Simulation summary

Compound & Space group & Case & Functional & Result \\
\hline
ZnMg$_3$O$_4$ & Pm$\bar{3}$m & biaxially strained by +1.6% in the (001) plane, cell otherwise fixed & DFT (PBE) & mean distance to the closest neighbouring atom 2.136 Å; distance from oxygen to the closest atom in its first coordination shell 2.136 Å; longest center-to-vertex distance in the O coordination polyhedron 2.171 Å \\
HfZrSnSe6 & - & sheet & DFT (PBE) & mean distance to the closest neighbouring atom 2.702 Å; thickness between the outermost atoms 3.180 Å; lattice parameter a 6.623 Å; mean bond length between the Sn site and its 6 nearest neighbours 2.752 Å \\
delafossite CuAlO2 & R-3m & +2.4% biaxial strain in the (0001) plane, other dimensions held & DFT (PBE) & mean distance to the closest neighbouring atom 1.909 Å; distance from aluminum to the closest atom in its first coordination shell 1.955 Å; longest center-to-vertex distance in the Al coordination polyhedron 1.955 Å \\
ZnNdSbO & P4/nmm & biaxially strained by +1.5% in the (001) plane, cell otherwise fixed & DFT-LDA & mean distance to the closest neighbouring atom 2.500 Å; distance from oxygen to the closest atom in its first coordination shell 2.311 Å; longest center-to-vertex distance in the O coordination polyhedron 2.311 Å \\